With DFT (PBEsol), we obtain for trigonal In2 Ni1 Zr3 (P-3m1) a DOS within ~0.2 eV of EF of 1.092 states/eV per atom, a near-EF spin polarization of -7.67 % and a maximum local spin moment of 0.105 μB.
With DFT (PBEsol), we obtain for MAX-phase V2GaC (+2.4% [11-20] uniaxial strain) a DOS within ~0.2 eV of EF of 0.563 states/eV per atom, a ΔE vs. the undeformed cell of 6.076 meV atom⁻¹ and a σ (uniaxial, tension positive) of 6.970 GPa.
Calculations on monoclinic Sb1 Sc4 Te4 (C2/m) (-2% [001] uniaxial strain) with DFT (PBEsol) yield a DOS within ~0.2 eV of EF of 0.320 states/eV per atom, a ΔE vs. the undeformed cell of 2.093 meV atom⁻¹ and a σ (uniaxial, tension positive) of -1.278 GPa.
With HSE06 hybrid DFT, we obtain for ZrNiCdAl (P-6m2) a DOS within ~0.2 eV of EF of 0.311 states/eV per atom.
Calculations on tetragonal Cr2 Ge1 Si1 Y1 (I4mm) with DFT (PBEsol) (remark: not the ground state) yield a DOS within ~0.2 eV of EF of 0.889 states/eV per atom, a near-EF spin polarization of 47.10 % and a maximum local spin moment of 0.564 μB.
With r2SCAN meta-GGA, we obtain for hexagonal Sr1 Zn5 (P6/mmm) (fixed SrPt5 cell) a DOS within ~0.2 eV of EF of 0.345 states/eV per atom.
Calculations on orthorhombic Ag1 Ni2 Pd1 Sn2 (Cmmm) with DFT (PBEsol) yield a DOS within ~0.2 eV of EF of 0.503 states/eV per atom.
Calculations on CaZn3Al4 (P4/mmm) with r²SCAN+SOC yield a DOS within ~0.2 eV of EF of 0.286 states/eV per atom.
With optB88-vdW, we obtain for monoclinic Hg3 Mg1 Ni1 Rh1 (C2/m) (external pressure of 12 GPa) a DOS within ~0.2 eV of EF of 0.413 states/eV per atom.
With r²SCAN+D3(BJ), we obtain for trigonal Nb1 Pt2 S3 Se3 (P3m1) a DOS within ~0.2 eV of EF of 0.267 states/eV per atom.
With DFT-LDA, we obtain for Sc4La (I4/m) a DOS within ~0.2 eV of EF of 1.719 states/eV per atom.
With DFT (PBEsol), we obtain for B19 MoRh (Pmma) (+1.2% uniaxial strain along [010]) a DOS within ~0.2 eV of EF of 0.777 states/eV per atom, an average electron speed at the Fermi level of 5.090 10⁵ m/s, a ΔE vs. the undeformed cell of 3.092 meV atom⁻¹ and a σ (uniaxial, tension positive) of 5.551 GPa.
Calculations on hexagonal Nb1 Ni1 Rh1 (P6_3/mmc) with LDA+SOC yield a DOS within ~0.2 eV of EF of 0.598 states/eV per atom.
With r²SCAN+SOC, we obtain for tetragonal Ag1 La1 Te1 (P4/nmm) a DOS within ~0.2 eV of EF of 0.226 states/eV per atom.
Calculations on hexagonal Al3 Pd2 Pt1 Zr3 (P-62m) with LAK yield a DOS within ~0.2 eV of EF of 0.624 states/eV per atom.
Calculations on tetragonal Hf1 Ir6 Zr1 (P4/mmm) with r²SCAN+SOC yield a DOS within ~0.2 eV of EF of 0.670 states/eV per atom.
Calculations on MoSi2-type Au2Al (I4/mmm) with OFR2 yield a DOS within ~0.2 eV of EF of 0.237 states/eV per atom and an average electron speed at the Fermi level of 11.62 10⁵ m/s.
With r2SCAN meta-GGA, we obtain for LaCo2Ga2B (P4/mmm) a DOS within ~0.2 eV of EF of 0.406 states/eV per atom, a near-EF spin polarization of 41.31 % and a maximum local spin moment of 0.916 μB.
Calculations on rhombohedral Bi2 Ga2 In3 P3 (R3m) with DFT (PBEsol) yield a DOS within ~0.2 eV of EF of 0.213 states/eV per atom.
Calculations on orthorhombic Al1 In3 N2 P2 (Cmm2) with HSE06 hybrid DFT yield a DOS within ~0.2 eV of EF of 0.043 states/eV per atom.
Calculations on trigonal As2 Hf1 Na2 (P-3m1) with PBEsol+SOC yield a DOS within ~0.2 eV of EF of 0.126 states/eV per atom.
With r2SCAN meta-GGA, we obtain for AuSi (Pnma) a DOS within ~0.2 eV of EF of 0.419 states/eV per atom.
Calculations on trigonal Pt2 Zr3 (P-3m1) with HSE06 hybrid DFT yield a DOS within ~0.2 eV of EF of 0.767 states/eV per atom.
With HSE12s, we obtain for PdAuZn (I4mm) (+2.25% biaxial strain in the (001) plane) a DOS within ~0.2 eV of EF of 0.282 states/eV per atom, an average electron speed at the Fermi level of 10.38 10⁵ m/s, a ΔE vs. the undeformed cell of 3.864 meV atom⁻¹ and an average in-plane stress (tensile positive) of 1.700 GPa.